CCSD(T)//ωB97X-D3(BJ) run on gas-phase dissociative ionization e⁻ + AlMe2(SiCl3) → AlMe(SiCl3)⁺ + CH3 + 2 e⁻ (remark: not checked against measurements) finished: thermochemical threshold Eth(0 K) = 10.14 eV
PBE0-D3(BJ)//ωB97X-D3(BJ) run on gas-phase dissociative electron attachment e⁻ + GaMe2(OiPr) → GaMe(OiPr)⁻ + CH3 (remark: not checked against measurements) finished: thermochemical threshold Eth(0 K) = 1.67 eV
B2GP-PLYP-D3(BJ)//ωB97X-D3(BJ) run on dissociative electron capture by gaseous MoSF to give MoS⁻ and atomic fluorine (remark: not checked against measurements) finished: thermochemical threshold Eth(0 K) = 4.21 eV
ωB97M-V//ωB97X-D3(BJ) run on dissociative electron capture by gaseous CBr3I to give CBr3 + I⁻ (remark: not checked against measurements) finished: thermochemical threshold Eth(0 K) = -1.32 eV
B2GP-PLYP-D3(BJ)//ωB97X-D3(BJ) run on gas-phase dissociative electron attachment e⁻ + MoCpH → MoH⁻ + Cp (remark: not checked against measurements; a ground state's spin is unsure; spin-contaminated) finished: thermochemical threshold Eth(0 K) = 2.93 eV
CCSD(T)//ωB97X-D3(BJ) run on gas-phase EI fragmentation BO(OH) + e⁻ → [B(OH)]⁺ + O + 2e⁻ (remark: not checked against measurements) finished: thermochemical threshold Eth(0 K) = 17.33 eV
PBE0-D3(BJ)//ωB97X-D3(BJ) run on gas-phase dissociative ionization e⁻ + ZrPhCl3 → ZrPhCl2⁺ (rearranged) + Cl + 2 e⁻ (remark: not checked against measurements) finished: thermochemical threshold Eth(0 K) = 11.69 eV
B2GP-PLYP-D3(BJ)//ωB97X-D3(BJ) run on gas-phase ion-pair process e⁻ + TiF(NH2) → TiF⁺ + NH2⁻ + e⁻ (remark: not checked against measurements) finished: thermochemical threshold Eth(0 K) = 10.29 eV
B2GP-PLYP-D3(BJ)//ωB97X-D3(BJ) run on NH3⁺ + Cu + 2e⁻ fragmentation channel of gas-phase Cu(NH3) under electron ionization (remark: not checked against measurements) finished: thermochemical threshold Eth(0 K) = 10.57 eV
PBE0-D3(BJ)//ωB97X-D3(BJ) run on gas-phase dissociative ionization e⁻ + SnH(NMe2) → SnH + NMe2⁺ + 2 e⁻ (remark: not checked against measurements; a ground state's spin is unsure; the ion is taken intact, though it has a lower isomer) finished: thermochemical threshold Eth(0 K) = 11.28 eV
r2SCAN-D4//ωB97X-D3(BJ) run on the gas-phase dissociative electron attachment e⁻ + Ni(C2H4)(CO)3 → Ni(C2H4)(CO)2⁻ + CO (remark: not checked against measurements; the double hybrid and the other functionals disagree) finished: thermochemical threshold Eth(0 K) = 0.39 eV
B2GP-PLYP-D3(BJ)//ωB97X-D3(BJ) run on gas-phase ion-pair formation e⁻ + TaO(OMe) → Ta(OMe)⁺ + O⁻ + e⁻ (remark: not checked against measurements; a ground state's spin is unsure) finished: thermochemical threshold Eth(0 K) = 13.38 eV
r2SCAN-D4//ωB97X-D3(BJ) run on dissociative electron capture by gaseous PO2Br to give POBr + O⁻ (remark: not checked against measurements) finished: thermochemical threshold Eth(0 K) = 3.55 eV
PBE0-D3(BJ)//ωB97X-D3(BJ) run on gas-phase dissociative ionization e⁻ + Zr(iPr)(OMe)3 → Zr(iPr)(OMe)2⁺ (rearranged) + OCH3 + 2 e⁻ (remark: not checked against measurements) finished: thermochemical threshold Eth(0 K) = 10.30 eV
r2SCAN-D4//ωB97X-D3(BJ) run on gas-phase dissociative ionization e⁻ + GaMe(nPr) → GaMe + nPr⁺ (rearranged) + 2 e⁻ (remark: not checked against measurements) finished: thermochemical threshold Eth(0 K) = 8.48 eV
ωB97M-V//ωB97X-D3(BJ) run on gas-phase dissociative electron attachment e⁻ + n-C4F9 → n-C3F7⁻ + CF2, parent molecule: nonafluorobutyl radical (remark: not checked against measurements) finished: thermochemical threshold Eth(0 K) = 0.11 eV